DFT results

| formula | space group | system | theory | remark | result |
|---|---|---|---|---|---|
| orthorhombic YCo$_2$Ga$_2$ | Cmme | substitutional Zr on the Y site ($\mathrm{Zr_{Y}}$), 1-in-6 replacement | r²SCAN+SOC | - | near-Fermi-level density of states (DOS, window half-width ≈ 0.4 eV) 0.672 states/eV per atom |
| trigonal Ge$_9$Si$_2$C | P3m1 | neutral Ge vacancy ($\mathrm{V_{Ge}}$) (site 7 of 9), 48-site supercell | BEEF-vdW | - | near-Fermi-level density of states (DOS, window half-width ≈ 0.4 eV) 0.127 states/eV per atom |
| orthorhombic TiMo$_3$S$_6$Se$_2$ | Pmm2 | neutral antisite S on the Se sublattice ($\mathrm{S_{Se}}$), 24-site supercell | mBEEF | - | near-Fermi-level density of states (DOS, window half-width ≈ 0.4 eV) 0.309 states/eV per atom |
| hexagonal ScGaAl | P-6m2 | substitutional W on the Sc site ($\mathrm{W_{Sc}}$), 1-in-12 replacement | SOGGA | - | near-Fermi-level density of states (DOS, window half-width ≈ 0.4 eV) 0.377 states/eV per atom |
| hexagonal ZrMo$_3$S$_8$ | P-6m2 | - | r²SCAN+D3(BJ) | - | near-Fermi-level density of states (DOS, window half-width ≈ 0.4 eV) 0.137 states/eV per atom |
| hexagonal Ca$_2$PtGe$_3$ | P6/mmm | substitutional Al on the Ge site ($\mathrm{Al_{Ge}}$), 1-in-12 replacement | r²SCAN | - | near-Fermi-level density of states (DOS, window half-width ≈ 0.4 eV) 0.294 states/eV per atom |
| tetragonal BaCu$_2$InS$_4$ | I-42m | neutral Ba vacancy ($\mathrm{V_{Ba}}$), 32-site supercell | GGA-PBEsol | doubtful: the average over energy may be far from the value at the Fermi level itself, and can even change the other way | near-Fermi-level density of states (DOS, window half-width ≈ 0.4 eV) 0.428 states/eV per atom |
| ScPtIn2 | C2/m | - | HISS | - | near-Fermi-level density of states (DOS, window half-width ≈ 0.4 eV) 0.417 states/eV per atom |
| tetragonal ordered Hf$_2$Sn$_{0.5}$Ge$_{0.5}$ | P4/mcc | - | optB88-vdW | - | near-Fermi-level density of states (DOS, window half-width ≈ 0.4 eV) 0.453 states/eV per atom |
| Zr5InPb3 | P63/mcm | Hg substituting for In, 1 in 4 | r²SCAN+SOC | - | near-Fermi-level density of states (DOS, window half-width ≈ 0.4 eV) 0.665 states/eV per atom |
| orthorhombic La$_2$Au$_3$Cu | Pmm2 | neutral antisite La on the Au sublattice ($\mathrm{La_{Au}}$) (next to 3 Au), 24-site supercell | HSE | - | near-Fermi-level density of states (DOS, window half-width ≈ 0.4 eV) 0.598 states/eV per atom |
| orthorhombic V$_3$Al | Cmmm | neutral vanadium vacancy ($\mathrm{Vac_{V}}$) (next to 4 Al and 10 V), 36-site supercell | WC | - | near-Fermi-level density of states (DOS, window half-width ≈ 0.4 eV) 1.162 states/eV per atom |
| monoclinic Fe$_3$PtNi$_8$ | P2/m | - | r²SCAN | - | near-Fermi-level density of states (DOS, window half-width ≈ 0.4 eV) 0.613 states/eV per atom; spin polarization P close to the Fermi level -55.67 %; largest atomic spin magnetic moment 3.271 μ_B |
| orthorhombic RuPdGaAl | Pmmm | substitutional Hg on the Ga site ($\mathrm{Hg_{Ga}}$), 1-in-8 replacement | MGGAC | - | near-Fermi-level density of states (DOS, window half-width ≈ 0.4 eV) 0.259 states/eV per atom |
| tetragonal Sr$_2$Pd$_4$GeAs$_3$ | P-4m2 | neutral Pd vacancy ($\mathrm{V_{Pd}}$) (site 1 of 3), 30-site supercell | r²SCAN | - | near-Fermi-level density of states (DOS, window half-width ≈ 0.4 eV) 0.504 states/eV per atom |
| Cu3SbS4 | Pmn21 | In substituting for Sb, 1 in 4 | r²SCAN+D3(BJ) | - | near-Fermi-level density of states (DOS, window half-width ≈ 0.4 eV) 0.358 states/eV per atom |
| hexagonal SrRh$_6$SiAs$_3$ | P-6m2 | neutral antisite As on the Rh sublattice ($\mathrm{As_{Rh}}$) (12-fold site), 33-site supercell | GGA-PBEsol | - | near-Fermi-level density of states (DOS, window half-width ≈ 0.4 eV) 0.457 states/eV per atom |
| Sc12ZrIn3 | P4/mmm | Sn substituting for In (site 2 of 2), 1 in 6 | HSE | - | near-Fermi-level density of states (DOS, window half-width ≈ 0.4 eV) 1.053 states/eV per atom |
| orthorhombic Hf$_3$Zr$_3$CN$_5$ | Pmm2 | substitutional As on the N site ($\mathrm{As_{N}}$) (site 3 of 5), 1-in-10 replacement | r²SCAN+rVV10 | - | near-Fermi-level density of states (DOS, window half-width ≈ 0.4 eV) 0.282 states/eV per atom |
| tetragonal VPt$_6$Pd | P4/mmm | - | r²SCAN | - | near-Fermi-level density of states (DOS, window half-width ≈ 0.4 eV) 1.027 states/eV per atom |
| Cu3SbTe4 | Pmn21 | Bi substituting for Sb, 1 in 4 | r²SCAN+D4 | - | near-Fermi-level density of states (DOS, window half-width ≈ 0.4 eV) 0.411 states/eV per atom |
| tetragonal Ru$_2$Ni$_3$CuAl$_6$ | P4mm | neutral Ru vacancy ($\mathrm{V_{Ru}}$) (site 2 of 2), 48-site supercell | GGA-PBEsol | - | near-Fermi-level density of states (DOS, window half-width ≈ 0.4 eV) 0.402 states/eV per atom |
| orthorhombic CaCu$_2$O$_3$ | Pmmn | - | r²SCAN+SOC | - | near-Fermi-level density of states (DOS, window half-width ≈ 0.4 eV) 0.275 states/eV per atom |
| trigonal HfAuAl | P31m | neutral antisite Al on the Hf sublattice ($\mathrm{Al_{Hf}}$), 27-site supercell | r²SCAN | - | near-Fermi-level density of states (DOS, window half-width ≈ 0.4 eV) 0.318 states/eV per atom |
| rhombohedral K$_8$Na$_3$Tl$_{13}$ | R-3m | substitutional Sr on the K site ($\mathrm{Sr_{K}}$) (12-fold site), 1-in-8 replacement | rMS-RPBEl | - | near-Fermi-level density of states (DOS, window half-width ≈ 0.4 eV) 0.268 states/eV per atom |
| RuIr2Co | I-4m2 | - | HSE | - | near-Fermi-level density of states (DOS, window half-width ≈ 0.4 eV) 0.825 states/eV per atom |
| tetragonal Ti$_4$TaN$_4$ | I4/m | substitutional Hf on the Ti site ($\mathrm{Hf_{Ti}}$), 1-in-16 replacement | r²SCAN | - | near-Fermi-level density of states (DOS, window half-width ≈ 0.4 eV) 0.392 states/eV per atom |
| tetragonal La$_2$Rh$_3$AuGa$_4$ | P-4m2 | neutral Ga vacancy ($\mathrm{V_{Ga}}$) (site 1 of 3), 30-site supercell | WC | - | near-Fermi-level density of states (DOS, window half-width ≈ 0.4 eV) 0.650 states/eV per atom |
| Ag3SiTe4 | Pmn21 | - | GGA-PBEsol | - | near-Fermi-level density of states (DOS, window half-width ≈ 0.4 eV) 0.489 states/eV per atom; VRH shear modulus G 10.71 GPa; E$_{VRH}$ 30.00 GPa; Voigt-Reuss-Hill Poisson ratio ν$_{VRH}$ 0.401; longitudinal wave velocity of the polycrystalline aggregate 3.257 km s⁻¹; aggregate shear-wave velocity V$_S$ 1.324 km s⁻¹ |
| monoclinic RuPt | C2/m | - | HSE | - | near-Fermi-level density of states (DOS, window half-width ≈ 0.4 eV) 0.741 states/eV per atom |
| triclinic Pb$_3$Sn$_2$HgTe$_6$ | P-1 | substitutional Sb on the Te site ($\mathrm{Sb_{Te}}$) (next to 3 Pb and 3 Sn), 1-in-18 replacement | HSE | - | near-Fermi-level density of states (DOS, window half-width ≈ 0.4 eV) 0.243 states/eV per atom |
| orthorhombic Sr$_2$Au$_4$ZnAl$_3$ | C222 | substitutional Pt on the Au site ($\mathrm{Pt_{Au}}$) (site 1 of 3), 1-in-12 replacement | r²SCAN | - | near-Fermi-level density of states (DOS, window half-width ≈ 0.4 eV) 0.451 states/eV per atom |